According to r²SCAN+rVV10, an As2Se3(010)/MoSe2(0001) junction, lattice match 2 has a work of separation of 0.289 J/m², a shortest distance across of 3.28 Å and an interface dipole of -0.0123 eV.
According to r²SCAN+rVV10, a P(010)/Ca4As2O(001) junction has a work of separation of 0.712 J/m², a shortest distance across of 2.99 Å and an interface dipole of 1.02 eV.
At the r²SCAN+rVV10 level, a DyH2(111)/Al(111) junction, lattice match 2 shows a work of separation of 1.53 J/m², a shortest distance across of 2.45 Å and a contact potential of -1.22 eV.
According to r²SCAN+rVV10, a Pt(111)/LaVO4(001) junction (remark: this method failed a lab check: work of separation) has a work of separation of 0.901 J/m².
According to r²SCAN+rVV10, a Na(110)/PdCoO2(01-12) junction, lattice match 2 has a work of separation of 1.54 J/m², a shortest distance across of 2.31 Å and a contact potential of -2.06 eV.
At the r²SCAN+rVV10 level, a NaBiO3(0001)/hexagonal MoTe2(0001) junction shows a work of separation of 0.255 J/m², a shortest distance across of 2.99 Å and an interface dipole of -0.832 eV.
At the r²SCAN+rVV10 level, a SrTe(100)/SrTiO3(100) junction shows a work of separation of 0.662 J/m², a shortest distance across of 2.52 Å and an interface dipole of 0.202 eV.
According to r²SCAN+rVV10, a KI(100)/RbAlF4(001) junction has a work of separation of 0.124 J/m², a shortest distance across of 3.73 Å and an interface dipole of 0.600 eV.
According to r²SCAN+rVV10, a KDyS2(0001)/BaSnO3(100) junction, lattice match 3 has a work of separation of 0.711 J/m², a shortest distance across of 2.70 Å and an interface dipole of -2.40 eV.
At the r²SCAN+rVV10 level, a Ba2ZrS4(001)/FeSe2(010) junction shows a work of separation of 0.534 J/m², a shortest distance across of 2.66 Å and an interface dipole of -1.31 eV.
According to r²SCAN+rVV10, P4mm PbTiO3(100) on Pnma CaZrO3(010) has a work of separation of 2.97 J/m², a shortest distance across of 1.91 Å and an interface dipole of 1.58 eV.
At the r²SCAN+rVV10 level, a ScS(100)/ZrGe(010) junction shows a work of separation of 1.48 J/m², a shortest distance across of 2.71 Å and a contact potential of -0.615 eV.
According to r²SCAN+rVV10, F-43m InAs(111)A on R-3m Bi2GeTe4(0001) has a work of separation of 0.420 J/m², a shortest distance across of 2.55 Å and an interface dipole of 0.158 eV.
According to r²SCAN+rVV10, a CaAl4O7(110)/SnO(001) junction has a work of separation of 0.594 J/m², a shortest distance across of 2.17 Å and an interface dipole of -0.267 eV.
According to r²SCAN+rVV10, a BaTi2O5(10-1)/BaMgF4(010) junction has a work of separation of 0.903 J/m², a shortest distance across of 2.06 Å and an interface dipole of 0.350 eV.
At the r²SCAN+rVV10 level, a Zr(0001)/BaSiO3(001) junction (remark: this method failed a lab check: work of separation) shows a work of separation of 1.14 J/m².
At the r²SCAN+rVV10 level, a BP(110)/cubic La2O3(110) junction shows a work of separation of 0.837 J/m², a shortest distance across of 1.39 Å and an interface dipole of 2.07 eV.
At the r²SCAN+rVV10 level, a V3S(100)/WC(10-10) junction shows a work of separation of 4.62 J/m², a shortest distance across of 1.81 Å and a contact potential of -1.67 eV.
At the r²SCAN+rVV10 level, P42/mnm CrO2(110) on Pm-3m LiTl(110) shows a work of separation of 2.72 J/m², a shortest distance across of 1.83 Å and a contact potential of 2.61 eV.
According to r²SCAN+rVV10, Cmc21 K2Se3(110) on I-42d CuGaS2(101), fit 2 has a work of separation of 0.416 J/m², a shortest distance across of 2.35 Å and an interface dipole of -1.39 eV.
According to r²SCAN+rVV10, an Au(100)/Sc2Si2O7(110) junction, lattice match 3 (remark: this method failed a lab check: work of separation) has a work of separation of 0.602 J/m².
According to r²SCAN+rVV10, a Nb2GaC(0001)/HfN(100) junction has a work of separation of 2.89 J/m², a shortest distance across of 2.71 Å and a contact potential of 2.55 eV.
According to r²SCAN+rVV10, a Si(110)/Bi2Te3(0001) junction, lattice match 2 has a work of separation of 0.720 J/m², a shortest distance across of 2.60 Å and an interface dipole of 0.142 eV.
At the r²SCAN+rVV10 level, a CaI2(0001)/SrCaSi(100) junction shows a work of separation of 0.223 J/m², a shortest distance across of 3.37 Å and an interface dipole of 0.594 eV.
According to r²SCAN+rVV10, an AgGaS2(101)/MgO(100) junction has a work of separation of 0.662 J/m², a shortest distance across of 1.96 Å and an interface dipole of 2.67 eV.
According to r²SCAN+rVV10, a Pd7Se2(001)/SrS(100) junction (remark: this method failed a lab check: work of separation) has a work of separation of 1.01 J/m².
According to r²SCAN+rVV10, a CrO2(100)/ScPt3(100) junction has a work of separation of 3.15 J/m², a shortest distance across of 1.97 Å and a contact potential of 1.87 eV.
According to r²SCAN+rVV10, a CsHgF3(110)/CuInS2(110) junction has a work of separation of 0.905 J/m², a shortest distance across of 2.05 Å and an interface dipole of 0.243 eV.
According to r²SCAN+rVV10, Pnma Tl2BeF4(001) on R3m MoS2(0001) has a work of separation of 0.257 J/m², a shortest distance across of 3.27 Å and an interface dipole of 0.0613 eV.
According to r²SCAN+rVV10, I41/amd Sn(100) on Pmc21 AlInN2(100) [wurtzite (11-20)] (remark: this method failed a lab check: work of separation) has a work of separation of 1.43 J/m².
According to r²SCAN+rVV10, a Ni2In3(01-11)/TiC(100) junction has a work of separation of 2.47 J/m², a shortest distance across of 1.93 Å and a contact potential of -0.338 eV.
According to r²SCAN+rVV10, Fm-3m K2SiF6(111) on P63/mmc GaSe(0001) has a work of separation of 0.185 J/m², a shortest distance across of 3.29 Å and an interface dipole of -0.174 eV.